Calculated properties

(10-10)-oriented FeV3Hf2 surface (space group No. 194), 4.4 Å thin film / DFT (PBEsol) / density of states within about 0.2 eV of the Fermi energy 1.434 states/eV per atom
Zr4TiC5 (space group I4/mmm), (110) surface, 6.9 Å film / hybrid DFT (HSE06) / density of states within about 0.2 eV of the Fermi energy 0.090 states/eV per atom
(100)-oriented In5Hf2 surface (space group No. 127), 5.1 Å thin film / DFT (r2SCAN) / density of states within about 0.2 eV of the Fermi energy 0.658 states/eV per atom
(11-20)-oriented GeSi8C surface (space group No. 160), 7.4 Å thin film / DFT (r2SCAN) / density of states within about 0.2 eV of the Fermi energy 0.209 states/eV per atom
(001)-oriented VSi2O6 surface (space group No. 15), 10.0 Å thin film / DFT (PBEsol) / density of states within about 0.2 eV of the Fermi energy 0.285 states/eV per atom / spin polarization near E_F 99.53 % / largest single-site spin moment (m_max) 1.192 Bohr magnetons
Nb5Ta2 (space group No. 166) / mBEEF / density of states within about 0.2 eV of the Fermi energy 1.438 states/eV per atom
(110)-oriented ZnCa4Ba surface (space group No. 123), 5.4 Å thin film / DFT-LDA (remark: doubtful) / density of states within about 0.2 eV of the Fermi energy 1.330 states/eV per atom
FeB-type LaSi (space group Pnma), (001) surface, 12.0 Å film / DFT (PBEsol) / density of states within about 0.2 eV of the Fermi energy 0.940 states/eV per atom
HfPd2Cu (space group I4/mmm), (100) surface, 7.9 Å film / HISS+SOC / density of states within about 0.2 eV of the Fermi energy 0.536 states/eV per atom
(111)-oriented Ga2Sc6N surface (space group No. 225), 20.1 Å thin film / DFT-LDA / density of states within about 0.2 eV of the Fermi energy 0.966 states/eV per atom
(001)-oriented CrHfP surface (space group No. 62), 11.2 Å thin film / DFT (PBEsol) / density of states within about 0.2 eV of the Fermi energy 0.751 states/eV per atom / spin polarization near E_F 24.47 % / largest single-site spin moment (m_max) 0.647 Bohr magnetons
Zr6N5 (space group C2/m), (110) surface, 13.9 Å film / DFT (r2SCAN) / density of states within about 0.2 eV of the Fermi energy 0.429 states/eV per atom
Ga2Au2HfLa (space group No. 187) / r²SCAN+SOC / density of states within about 0.2 eV of the Fermi energy 0.662 states/eV per atom
(100)-oriented Pd2Si surface (space group No. 129), 9.3 Å thin film / hybrid DFT (HSE06) / density of states within about 0.2 eV of the Fermi energy 0.145 states/eV per atom
(10-10)-oriented Zn3Ni2IrZr3 surface (space group No. 189), 12.2 Å thin film / vdW-DF2 / density of states within about 0.2 eV of the Fermi energy 0.842 states/eV per atom
TiMn2Sb (space group Fm-3m), (110) surface, 6.4 Å film / DFT (r2SCAN) (remark: doubtful) / density of states within about 0.2 eV of the Fermi energy 0.457 states/eV per atom / spin polarization near E_F -36.15 % / largest single-site spin moment (m_max) 3.873 Bohr magnetons
CaLaCo4Ge4 (space group P4/mmm), (101) surface, 11.1 Å film / DFT (r2SCAN) / density of states within about 0.2 eV of the Fermi energy 0.570 states/eV per atom
(100)-oriented Sn2RhNiLa surface (space group No. 129), 8.8 Å thin film / DFT (PBEsol) / density of states within about 0.2 eV of the Fermi energy 0.722 states/eV per atom
SnTi6Sb2, thin (10-10)-oriented layer, ≈12-Å-thick layer, indices in the ordered crystal's lattice basis / DFT (PBEsol) / density of states within about 0.2 eV of the Fermi energy 1.254 states/eV per atom
(101)-oriented Pt2Fe surface (space group No. 139), 13.2 Å thin film / HSEsol / density of states within about 0.2 eV of the Fermi energy 0.351 states/eV per atom / spin polarization near E_F -16.56 % / largest single-site spin moment (m_max) 3.704 Bohr magnetons
MoSi2-type PdTi2 / DFT (r2SCAN) / density of states within about 0.2 eV of the Fermi energy 0.590 states/eV per atom / mean magnitude of the group velocity on the Fermi surface 4.497 10⁵ m/s
Cu8Au2Si, thin (100)-oriented layer, thickness: approx. 13 Å, indexing: ordered cell, substitution: Ag for outermost Au / DFT (PBEsol) (remark: doubtful) / density of states within about 0.2 eV of the Fermi energy 0.279 states/eV per atom
(111)-oriented AuCu3-type Sn3Y surface (space group No. 221), 10.7 Å thin film / DFT-LDA (remark: doubtful) / density of states within about 0.2 eV of the Fermi energy 0.660 states/eV per atom
(100)-oriented CuAgSr surface (space group No. 119), 4.3 Å thin film / DFT (PBEsol) (remark: doubtful) / density of states within about 0.2 eV of the Fermi energy 0.358 states/eV per atom
(11-20)-oriented Al3CuAg surface (space group No. 164), 8.4 Å thin film / optPBE-vdW / density of states within about 0.2 eV of the Fermi energy 0.349 states/eV per atom
GaBa5 (space group No. 123) / DFT (r2SCAN) / density of states within about 0.2 eV of the Fermi energy 1.411 states/eV per atom
(110)-oriented Ga5Zn2Ag4 surface (space group No. 12), 8.7 Å thin film / hybrid DFT (HSE06) / density of states within about 0.2 eV of the Fermi energy 0.238 states/eV per atom
(110)-oriented SnIn surface (space group No. 141), 8.6 Å thin film / WC (remark: doubtful) / density of states within about 0.2 eV of the Fermi energy 0.510 states/eV per atom
(110)-oriented Au2RuY3 surface (space group No. 123), 9.8 Å thin film / DFT (PBEsol) / density of states within about 0.2 eV of the Fermi energy 0.779 states/eV per atom
PdTe (space group R3m), (11-20) surface, 16.6 Å film / DFT (PBEsol) / density of states within about 0.2 eV of the Fermi energy 0.377 states/eV per atom
GaNi2Sc3 (space group No. 123) / DFT (PBEsol) / density of states within about 0.2 eV of the Fermi energy 0.662 states/eV per atom
ordered Ta0.2Nb0.8Mo (space group No. 123) / hybrid DFT (HSE06) / density of states within about 0.2 eV of the Fermi energy 0.578 states/eV per atom